First-principles data

[ωB97M-V/C-PCM//B3LYP-D4] the aqueous oxidation of the Si-Si bond of SiH3-SiH3 (a cluster model of silicon) by H2O2, no further explicit waters, etchant at 1 mol/L, one-step oxidation (remark: this method missed its lab check; the change with temperature is unreliable): per-bond log10 TST rate (rate in s⁻¹) for 1 M etchant at T = 80 °C = -13.5
[r2SCAN-D4/SMD//B3LYP-D4] reaction of H3PO4 with Si(OSiH3)F2–OSiH3 (model compound for SiO2) that cleaves the Si–O linkage in aqueous solution, +1 explicit H2O, [etchant] = 1 M, associative route (remark: this method missed its lab check; the change with temperature is unreliable): per-bond log10 TST rate (rate in s⁻¹) for 1 M etchant at T = 80 °C = 4.4, per-bond log10 TST rate (rate in s⁻¹) for 1 M etchant at T = 160 °C = 4.0
[r2SCAN-D4/SMD//B3LYP-D4] aqueous cleavage of the Si-N bond of Si(OPO(OH)2)(OH)2-NHSiH3 (a cluster model of nitride in phosphoric acid) by HF with H3PO4, 1 M pre-complexed etchant, +3 explicit H2O, associative route (remark: this method missed its lab check; the change with temperature is unreliable; ωB97M-V's Si-N barriers are far below those from measured etch rates): log10 of the reaction rate per bond in 1/s from the Eyring equation at 80 °C with the preassociated etchant complex at 1 M = 4.3, log10 of the reaction rate per bond in 1/s from the Eyring equation at 160 °C with the preassociated etchant complex at 1 M = 5.9
[LC-ωPBE-D3(BJ)/SMD//B3LYP-D4] the aqueous cleavage of the Ge-Si bond of GeH3-SiH3 (a cluster model of SiGe) by water (helped by H3PO4), 3 further explicit waters, etchant at 1 mol/L, direct path with no adduct (remark: this method missed its lab check; the change with temperature is unreliable; ωB97M-V's barriers for Ge and SiGe are far above those from measured etch rates): per-bond log10 TST rate (rate in s⁻¹) for 1 M etchant at T = 80 °C = -17.8, per-bond log10 TST rate (rate in s⁻¹) for 1 M etchant at T = 160 °C = -13.7
[r2SCAN-D4/SMD//B3LYP-D4] the aqueous cleavage of the Si-O bond of SiF3-OHf(OH)3 (a cluster model of a silicate of Hf) by acid hydrolysis with H3O⁺, 3 further explicit waters, etchant at 1 mol/L, associative path (remark: this method missed its lab check; the change with temperature is unreliable; the metal has fewer neighbors than in many solids, so may react far more easily than its film; the metal may hold too few waters; forms with a further bridge, which can be much lower, were left out): per-bond log10 TST rate (rate in s⁻¹) for 1 M etchant at T = 80 °C = 6.9, per-bond log10 TST rate (rate in s⁻¹) for 1 M etchant at T = 160 °C = 7.9
[PBE0-D3(BJ)/SMD//B3LYP-D4] the aqueous cleavage of the Si-O bond of Si(OSiH3)(OH)2-OSiH3 (a cluster model of SiO2) by water, 6 further explicit waters, in pure water, associative path (remark: this method missed its lab check; the change with temperature is unreliable): per-bond log10 TST rate (rate in s⁻¹) in water alone at T = 80 °C = 0.2, per-bond log10 TST rate (rate in s⁻¹) in water alone at T = 160 °C = 0.5
[ωB97M-V/C-PCM//B3LYP-D4] the aqueous cleavage of the Si-O bond of Si(OH)F2-OSi(OH)3 (a cluster model of SiO2) by HF with H3PO4, 3 further explicit waters, etchant at 1 mol/L, its parts already together, associative path (remark: this method missed its lab check; the change with temperature is unreliable): log10 of the reaction rate per bond in 1/s from the Eyring equation at 80 °C with the preassociated etchant complex at 1 M = 3.4, log10 of the reaction rate per bond in 1/s from the Eyring equation at 160 °C with the preassociated etchant complex at 1 M = 2.9
[LC-ωPBE-D3(BJ)/SMD//B3LYP-D4] reaction of HCl with AlF2(H2O)–NHAl(OH)2(H2O) (model compound for AlN) that cleaves the Al–N linkage in aqueous solution, 3 extra explicit H2O, [preassociated etchant] = 1 M, via initial coordination of the entering group to the metal (remark: this method missed its lab check; the change with temperature is unreliable; the metal has fewer neighbors than in many solids, so may react far more easily than its film; the metal may hold too few waters; ωB97M-V's barriers on metals are below measured ones; forms with a further bridge, which can be much lower, were left out): log10 of the reaction rate per bond in 1/s from the Eyring equation at 80 °C with the preassociated etchant complex at 1 M = 2.1
[ωB97M-V/C-PCM//B3LYP-D4] OH⁻-mediated Si–Si scission of Si(OH)3-Si(GeH3)3 (a cluster representing SiGe) in aqueous medium, explicit solvation by 3 further H2O, 1 mol dm⁻³ etchant, by an associative mechanism (remark: this method missed its lab check; the change with temperature is unreliable): per-bond log10 TST rate (rate in s⁻¹) for 1 M etchant at T = 80 °C = 5.1
[LC-ωPBE-D3(BJ)/SMD//B3LYP-D4] attack of OH⁻, accompanied by N(CH3)4⁺, that cleaves the Si–Ge bond of Si(OH)3-GeH3 (a molecular model of SiGe) in water, 1 M pre-complexed etchant, +3 explicit H2O, associative route (remark: this method missed its lab check; the change with temperature is unreliable; ωB97M-V's barriers for Ge and SiGe are far above those from measured etch rates): log10 of the reaction rate per bond in 1/s from the Eyring equation at 80 °C with the preassociated etchant complex at 1 M = 4.0
[PBE0-D3(BJ)/SMD//B3LYP-D4] the aqueous cleavage of the Si-Ge bond of Si(GeH3)2(OH)-GeH3 (a cluster model of SiGe) by acid hydrolysis with H3O⁺, 3 further explicit waters, etchant at 1 mol/L, direct path with no adduct (remark: this method missed its lab check; the change with temperature is unreliable; probably too high, as the hydronium must stay beside the bond; ωB97M-V's barriers for Ge and SiGe are far above those from measured etch rates): per-bond log10 TST rate (rate in s⁻¹) for 1 M etchant at T = 80 °C = -9.7, per-bond log10 TST rate (rate in s⁻¹) for 1 M etchant at T = 160 °C = -7.6
[r2SCAN-D4/SMD//B3LYP-D4] the aqueous cleavage of the B-N bond of B(NH2)(OH)-NHB(NH2)2 (a cluster model of boron nitride) by water, 3 further explicit waters, in pure water, associative path (remark: this method missed its lab check; the change with temperature is unreliable): per-bond log10 TST rate (rate in s⁻¹) in water alone at T = 80 °C = 1.2, per-bond log10 TST rate (rate in s⁻¹) in water alone at T = 160 °C = 1.7
[r2SCAN-D4/SMD//B3LYP-D4] scission of the Ge-F bond of Ge(OH)3-F by HF with H3O⁺ in water, 1 M pre-complexed etchant, +3 explicit H2O, associative route (remark: this method missed its lab check; the change with temperature is unreliable): log10 of the reaction rate per bond in 1/s from the Eyring equation at 80 °C with the preassociated etchant complex at 1 M = 6.5
[PBE0-D3(BJ)/SMD//B3LYP-D4] the aqueous cleavage of the Si-O bond of Si(OH)3-OSi(OH)2F (a cluster model of SiO2) by HF, 3 further explicit waters, etchant at 1 mol/L, associative path (remark: this method missed its lab check; the change with temperature is unreliable): per-bond log10 TST rate (rate in s⁻¹) for 1 M etchant at T = 80 °C = 4.1
[LC-ωPBE-D3(BJ)/SMD//B3LYP-D4] rupture of the Si–N linkage of Si(OH)3–NHSiH3 (a molecular model of silicon nitride) on reaction with the F⁻ ion in water, explicit solvation by 6 further H2O, 1 mol dm⁻³ etchant, by an associative mechanism (remark: this method missed its lab check; the change with temperature is unreliable; ωB97M-V's Si-N barriers are far below those from measured etch rates): per-bond log10 TST rate (rate in s⁻¹) for 1 M etchant at T = 80 °C = 4.0
[r2SCAN-D4/SMD//B3LYP-D4] acid hydrolysis of the Ge–Si bond in the SiGe cluster model Ge(SiH3)3-SiH3 by aqueous H3O⁺, 3 extra explicit H2O, [etchant] = 1 M, dissociative mechanism (remark: this method missed its lab check; the change with temperature is unreliable; ωB97M-V's barriers for Ge and SiGe are far above those from measured etch rates): per-bond log10 TST rate (rate in s⁻¹) for 1 M etchant at T = 80 °C = -18.2, per-bond log10 TST rate (rate in s⁻¹) for 1 M etchant at T = 160 °C = -14.0
[ωB97M-V/C-PCM//B3LYP-D4] H3PO4-induced rupture of the Si-O linkage in the Si(C6H5)(OH)2-OSiH3 cluster (a model of a low-k film or a silane monolayer) in aqueous solution, explicit solvation by 3 further H2O, 1 mol dm⁻³ etchant, by an associative mechanism (remark: this method missed its lab check; the change with temperature is unreliable): per-bond log10 TST rate (rate in s⁻¹) for 1 M etchant at T = 80 °C = 0.5, per-bond log10 TST rate (rate in s⁻¹) for 1 M etchant at T = 160 °C = 0.8
[r2SCAN-D4/SMD//B3LYP-D4] aqueous oxidation of the Si-H bond of Si-H at a corner of a ten-atom cage cut from silicon and capped with H, as on a (111) face (a cluster model of silicon) by H2O2 with F⁻, 1 mol dm⁻³ preassociated etchant, 3 further water molecules treated explicitly, oxidation in more than one elementary step (remark: this method missed its lab check; the change with temperature is unreliable): log10 of the reaction rate per bond in 1/s from the Eyring equation at 80 °C with the preassociated etchant complex at 1 M = -0.7
[LC-ωPBE-D3(BJ)/SMD//B3LYP-D4] SiH2(SiH3)-H + H2O (aqueous Si–H cleavage, H3PO4-assisted, Si cluster model), adduct-free direct pathway, 1 M etchant, 3 added explicit waters (remark: this method missed its lab check; the change with temperature is unreliable): per-bond log10 TST rate (rate in s⁻¹) for 1 M etchant at T = 80 °C = -8.2, per-bond log10 TST rate (rate in s⁻¹) for 1 M etchant at T = 160 °C = -6.0
[LC-ωPBE-D3(BJ)/SMD//B3LYP-D4] Si-N cleavage reaction in silicon nitride wet etching by aqueous HF2⁻ (model cluster SiF3-NHSiF3), explicit solvation by 3 further H2O, 1 mol dm⁻³ etchant, by an associative mechanism (remark: this method missed its lab check; the change with temperature is unreliable; ωB97M-V's Si-N barriers are far below those from measured etch rates): per-bond log10 TST rate (rate in s⁻¹) for 1 M etchant at T = 80 °C = 7.1
[LC-ωPBE-D3(BJ)/SMD//B3LYP-D4] acid hydrolysis of the Si–Si bond in the silicon cluster model SiH(SiH3)F-SiH3 by H3O⁺ in aqueous solution, explicit solvation by 3 further H2O, 1 mol dm⁻³ etchant, by an associative mechanism (remark: this method missed its lab check; the change with temperature is unreliable; probably too high, as the hydronium must stay beside the bond): per-bond log10 TST rate (rate in s⁻¹) for 1 M etchant at T = 80 °C = -13.7, per-bond log10 TST rate (rate in s⁻¹) for 1 M etchant at T = 160 °C = -10.7
[r2SCAN-D4/SMD//B3LYP-D4] the aqueous cleavage of the Si-C bond of Si(OH)3-CH2F (a cluster model of a low-k film, as made or after a plasma) by HF2⁻, 3 further explicit waters, etchant at 1 mol/L, associative path (remark: this method missed its lab check; the change with temperature is unreliable; B3LYP-D4 and ωB97M-V disagree, so the saddle may be misplaced): per-bond log10 TST rate (rate in s⁻¹) for 1 M etchant at T = 80 °C = -6.2
[PBE0-D3(BJ)/SMD//B3LYP-D4] the aqueous cleavage of the Ge-O bond of Ge(OH)F2-OSiH3 (a cluster model of SiGe's oxide) by H3PO4, 3 further explicit waters, etchant at 1 mol/L, associative path (remark: this method missed its lab check; the change with temperature is unreliable): per-bond log10 TST rate (rate in s⁻¹) for 1 M etchant at T = 80 °C = 7.9, per-bond log10 TST rate (rate in s⁻¹) for 1 M etchant at T = 160 °C = 7.2
[LC-ωPBE-D3(BJ)/SMD//B3LYP-D4] acid hydrolysis of the Si–N bond in the silicon nitride cluster model Si(NH2)2(OH)-NHSiH3 by H3O⁺ in aqueous solution, +1 explicit H2O, [etchant] = 1 M, associative route (remark: this method missed its lab check; the change with temperature is unreliable; probably overstates the barrier, as another protonated group would leave first; with so few waters the barrier may be far off; ωB97M-V's Si-N barriers are far below those from measured etch rates): per-bond log10 TST rate (rate in s⁻¹) for 1 M etchant at T = 80 °C = -1.2, per-bond log10 TST rate (rate in s⁻¹) for 1 M etchant at T = 160 °C = 1.1
[LC-ωPBE-D3(BJ)/SMD//B3LYP-D4] hydrolysis of the Mo–O bond in the MoO3 cluster model MoO2(OH)-OMoO2OH by H2O in aqueous solution, +4 explicit H2O, pure H2O, hydrolysis (remark: this method missed its lab check; the change with temperature is unreliable; the metal has fewer neighbors than in many solids, so may react far more easily than its film; the metal may hold too few waters; ωB97M-V's barriers on metals are below measured ones; forms with a further bridge, which can be much lower, were left out): per-bond log10 TST rate (rate in s⁻¹) in water alone at T = 80 °C = 8.0, per-bond log10 TST rate (rate in s⁻¹) in water alone at T = 160 °C = 6.8
[PBE0-D3(BJ)/SMD//B3LYP-D4] cleavage of the Si-H bond of Si(GeH3)3-H (a cluster model of SiGe) by OH⁻ with N(CH3)4⁺ in aqueous solution, 1 M pre-complexed etchant, +3 explicit H2O, associative route (remark: this method missed its lab check; the change with temperature is unreliable): log10 of the reaction rate per bond in 1/s from the Eyring equation at 80 °C with the preassociated etchant complex at 1 M = 0.0
[DLPNO-CCSD(T)/CBS//B3LYP-D4 plus ωB97M-V/SMD solvation] reaction of F⁻ with the SiGe oxide cluster model Ge(OH)3-OSiH3 that breaks the Ge–O bond in aqueous solution, no further explicit waters, etchant at 1 mol/L, associative path (remark: this method missed its lab check; the change with temperature is unreliable; with so few waters the barrier may be far off): per-bond log10 TST rate (rate in s⁻¹) for 1 M etchant at T = 80 °C = 3.4
[PBE0-D3(BJ)/SMD//B3LYP-D4] Ga–N bond cleavage in Ga(OH)F(H2O)-NHGa(OH)2(H2O) (a cluster model of GaN) by OH⁻ in aqueous solution, 1 M etchant, +3 explicit H2O, hydrolytic cleavage (remark: this method missed its lab check; the change with temperature is unreliable; the metal has fewer neighbors than in many solids, so may react far more easily than its film; the metal may hold too few waters; ωB97M-V's barriers on metals are below measured ones; forms with a further bridge, which can be much lower, were left out): per-bond log10 TST rate (rate in s⁻¹) for 1 M etchant at T = 80 °C = 4.5
[LC-ωPBE-D3(BJ)/SMD//B3LYP-D4] wet-etch step in which H3PO4 and H3O⁺ in water jointly break the Si-O bond of the SiO2 cluster model Si(OH)F2-OSiH3, 1 M pre-complexed etchant, +3 explicit H2O, associative route (remark: this method missed its lab check; the change with temperature is unreliable): log10 of the reaction rate per bond in 1/s from the Eyring equation at 80 °C with the preassociated etchant complex at 1 M = 1.5, log10 of the reaction rate per bond in 1/s from the Eyring equation at 160 °C with the preassociated etchant complex at 1 M = 1.7
[r2SCAN-D4/SMD//B3LYP-D4] Si–Ge bond oxidation by aqueous H2O2/NH3 in the SiH(GeH3)(OH)-GeH3 cluster model of SiGe, 1 mol dm⁻³ preassociated etchant, 3 further water molecules treated explicitly, oxidation in more than one elementary step (remark: this method missed its lab check; the change with temperature is unreliable; ωB97M-V's barriers for Ge and SiGe are far above those from measured etch rates): log10 of the reaction rate per bond in 1/s from the Eyring equation at 80 °C with the preassociated etchant complex at 1 M = 6.8
[r2SCAN-D4/SMD//B3LYP-D4] hydrolysis of the Si–F bond in Si(SiH3)3–F (a cluster model of halogen-etched silicon) in aqueous solution, 1 extra explicit H2O, pure water, direct path, no adduct (remark: this method missed its lab check; the change with temperature is unreliable): per-bond log10 TST rate (rate in s⁻¹) in water alone at T = 80 °C = -1.5, per-bond log10 TST rate (rate in s⁻¹) in water alone at T = 160 °C = -0.3
[LC-ωPBE-D3(BJ)/SMD//B3LYP-D4] aqueous-phase Si–N bond cleavage of Si(OSiH3)2(NH2)–NHSiH3 (silicon oxynitride cluster) by HF2⁻ in the presence of NH4⁺, 1 M pre-complexed etchant, +3 explicit H2O, associative route (remark: this method missed its lab check; the change with temperature is unreliable; probably overstates the barrier, as another protonated group would leave first; ωB97M-V's Si-N barriers are far below those from measured etch rates): log10 of the reaction rate per bond in 1/s from the Eyring equation at 80 °C with the preassociated etchant complex at 1 M = 7.1